alpha-Bi2O3 (P2_1/c, No. 14), +1.6% (001) biaxial strain; r²SCAN; longest distance from Bi to its first shell of neighbours: 2.843 Å; strain normal to the (001) plane: -0.746 %
ScBiS2 (C2/c), -0.8% uniaxial strain along [010]; GGA-PBEsol; longest distance from Bi to its first shell of neighbours: 2.756 Å; mean transverse strain: 0.209 %